Task: estimate the r²SCAN+rVV10 result for atomic Cl adsorbed on 4H-SiC(0001), with one H on each top Si atom (coverage 1.02 per nm², reacted: HCl (with H from the surface, unbound)).
Answer: nonlocal dispersion component of E_ads -0.09 eV